Cu4AgCl5 in Immm; PW91 (remark: doubtful: it relaxed to a cell whose proportions differ from the given one's by over 8%); formation energy from the elements: -0.43 eV/atom
Cr2 Hf1 in P6₃/mmc; BLYP (remark: doubtful: it includes the strain energy of another functional's geometry); formation energy from the elements: -0.05 eV/atom
Au3 Gd3 Sb4 in I-43d; PBE+U; formation energy from the elements: -0.83 eV/atom
B8 Fe1 Zn1 in C2/m; PBEsol; formation energy from the elements: 0.24 eV/atom
Cr1 Ga1 P1 in P-62m; LDA (remark: doubtful: it includes the strain energy of another functional's geometry); formation energy from the elements: -0.09 eV/atom
ordered HgSe₀.₅Te₀.₅ in Pmmm; PBE; formation energy from the elements: -0.05 eV/atom
wurtzite gallium antimonide in P6₃mc; PET-MAD-S 1.6+D3(BJ) (machine-learned potential); formation energy from the elements: -0.20 eV/atom [experiment: GaSb (F-43m): formation enthalpy = -41.8 kJ/mol (298 K)]
CsCl-type ruthenium monosilicide in Pm-3m; r2SCAN; formation energy from the elements: -0.65 eV/atom [experiment: RuSi (phase not stated): formation enthalpy = -67 kJ/mol (298 K)]
Al1 Ga5 N3 Sb3 in R3; PBEsol; formation energy from the elements: 0.10 eV/atom
Hf2 Nb1 Te8 Zr1 in P-3m1; PBE (remark: doubtful: it includes the strain energy of another functional's geometry); formation energy from the elements: -0.70 eV/atom
cubic hafnium dioxide; PBE (remark: doubtful); formation energy from the elements: -3.39 eV/atom [experiment: HfO2 (monoclinic, P21/c): formation enthalpy = -1140 kJ/mol (298 K)]
ordered Mg₂Ge₀.₅Si₀.₅O₄ in F-43m; MACE-MPA-0 (machine-learned potential); formation energy from the elements: -2.69 eV/atom
Cl2 Cu1 Mg2 O2 in I4/mmm; rev-vdW-DF2; formation energy from the elements: -1.60 eV/atom
ordered AlSe₀.₅S₀.₅ in P6₃mc; PBE+D3(BJ); formation energy from the elements: -0.78 eV/atom
ordered Sc₀.₅Al₀.₅N in Pna2₁; r2SCAN+rVV10 (remark: doubtful: it includes the strain energy of another functional's geometry); formation energy from the elements: -1.82 eV/atom
O9 Ta2 Te2 in Fdd2; PBE (remark: doubtful: it includes the strain energy of another functional's geometry); formation energy from the elements: -1.90 eV/atom
In8SeS4Te3 in Cmm2; PET-MAD-S 1.6 (machine-learned potential); formation energy from the elements: -0.50 eV/atom
ordered PtVS₃.₅Te₀.₅ in P3m1; PBE+D3(BJ); formation energy from the elements: -0.43 eV/atom
ordered NiGe₀.₁₂₅Si₀.₈₇₅ in Pm; LDA (remark: doubtful: it includes the strain energy of another functional's geometry); formation energy from the elements: -0.57 eV/atom
ordered HgS₀.₂₅Te₀.₇₅ in P-4m2; PET-MAD-S 1.6 (machine-learned potential); formation energy from the elements: -0.20 eV/atom
ordered InP₀.₅As₀.₅ in Pmn2₁; PBE; formation energy from the elements: -0.25 eV/atom
La1 Ru2 Si2 in I4/mmm; PBE; formation energy from the elements: -0.87 eV/atom
As2 Ga1 In2 Sb1 in P3m1; r2SCAN+rVV10 (remark: doubtful: it includes the strain energy of another functional's geometry); formation energy from the elements: -0.26 eV/atom
Rb3ZnCl5 in I4/mcm; r2SCAN (remark: doubtful: it includes the strain energy of another functional's geometry); formation energy from the elements: -1.99 eV/atom